{"compound": "C5H5NO", "space_group": "P4_12_12", "method": "MS1", "calculated smallest direct gap [eV]": 3.484}
{"compound": "ordered Mg2Ga0.5In2.5", "space_group": "P4/mmm", "method": "mBEEF", "density of states within about 0.2 eV of the Fermi level [states/eV per atom]": 0.369}
{"compound": "W2C", "space_group": "P-31m", "system": "+2% biaxial strain in the (11-20) plane, other dimensions held", "method": "LDA", "density of states within about 0.2 eV of the Fermi level [states/eV per atom]": 0.618}
{"compound": "BaNbS3", "space_group": "Pm-3m", "method": "rMS-RPBEl", "density of states within about 0.2 eV of the Fermi level [states/eV per atom]": 0.286}